Calculated properties

PdAuSb2 (P-3m1, no. 164); r2SCAN; lattice constant a 4.287 Å; lattice constant c 5.585 Å; density 10.22 g/cm³; mean distance to the nearest neighbour 2.775 Å; shortest distance between two atoms 2.770 Å